Q: What does r2SCAN give for near-interface N_O in an a-HfO$_2$/a-In$_2$O$_3$ stack (2.3 Å from interface 1 on the amorphous In$_2$O$_3$ side) (remark: one site in one model; shallow levels aren't counted; includes a wider rearrangement of the stack; a more oxidized form may be more stable)?
A: The stable charge with the Fermi level at the VBM of amorphous In2O3 is 5 e and the stable charge with the Fermi level at the CBM of amorphous In2O3 is 2 e.